When Cd2GeSiP4 [I-4] is calculated with AMSET without the carriers' screening of phonons (r²SCAN's bands fitted to HSE06's, with spin-orbit coupling), the AMSET hole drift mobility at T = 600 K is 58 cm2/V·s, the AMSET power factor S²σ at optimal hole doping at 600 K is 29.1 μW/(cm K²), the AMSET-predicted Seebeck coefficient α at nh = 10¹⁹ cm⁻³ and T = 600 K is 392 uV/K, the p-type zT_max at 600 K for an assumed κ_lat is 0.86, the μh (AMSET, 600 K, second-best axis) is 52 cm2/V·s and the inverse hole lifetime due to polar phonons in the impurity-free crystal at 600 K is 49.7 per ps.
When Sr2Zn3Al [P-6m2] is calculated with DFT-r2SCAN, the bulk modulus K is 40 GPa.
We ran DFT-HSE06 on Cu2TiO3 [Cmc21] and found that its calculated band gap is 2.93 eV.
When a (10-13)-oriented Pr2NCl surface [P63/mmc] is calculated with r²SCAN+rVV10, the E_surf is 1.12 J/m².
We ran a fit to the RPA's screening (on r²SCAN's bands) on Ca3Al3NbSi2O14 [P321] and found that its range-separation parameter of the model dielectric function is 1.41 Å⁻¹.
We ran derived from AMSET without the carriers' screening of phonons (r²SCAN's bands fitted to HSE06's, with spin-orbit coupling), and from the phonons' Boltzmann equation (r²SCAN) on CuAlTe2 [I-42d] and found that its peak n-type ZT at room temperature with the calculated lattice thermal conductivity is 0.0845.
We ran DFT-HSE06 on Mg2Ta2O7 [C2/m] and found that its calculated band gap is 5.57 eV.
We ran DFT-r2SCAN on Y4P3 [R-3m] and found that its ρ(300 K) for 8 nm × 8 nm wire (r2SCAN, SOC-corrected where applicable) is 51.0 μΩ·cm, its Drude momentum relaxation time of electrons at room temperature in r2SCAN, with any spin-orbit coupling correction included is 26.6 fs, its phonon-limited resistivity at 77 K from the Ziman formula (r2SCAN, including any spin-orbit correction) is 4.43 μΩ·cm, its r2SCAN plasma frequency is 2.45 eV, its phonon-limited TCR at room temperature (r2SCAN, including any SOC correction) is 0.372 % per K and its resistivity anisotropy ρ_max/ρ_min (r2SCAN, with any spin-orbit correction) is 6.59.
When Cd2Sn2SbP3 [C2] is calculated with r²SCAN+rVV10, the mass per unit volume is 5.16 g/cc, the energy above the lowest-energy combination of other phases is 25 meV/atom and the E_coh per atom is 2.99 eV per atom.
When Ti4C3N [R-3m] is calculated with DFT-PBEsol, the intrinsic resistivity at 300 K is 13.4 μΩ·cm.
We ran DFT-r2SCAN on BaMn2Ge2 [I4/mmm] and found that its E_f is -0.49 eV per atom.
When ZrSnO4 [P2/c] (temperature: 300, grain: 20) is calculated with Boltzmann equation in r²SCAN, the average κL at room temperature (BTE, r2SCAN) is 12.53 W m⁻¹ K⁻¹, the lattice thermal conductivity along the least conductive direction at room temperature (BTE, r2SCAN) is 10.31 W m⁻¹ K⁻¹, the κL anisotropy (max/min) at room temperature from the r²SCAN phonon BTE is 1.38, the ⟨Γ/ω⟩ (phonon BTE, r2SCAN, 300 K) is 1.40 %, the r2SCAN BTE coherent share of κ_lat at room temperature is 3.00 % and the r²SCAN κl,avg at room temperature and grain size d = 20 nm is 4.88 W m⁻¹ K⁻¹.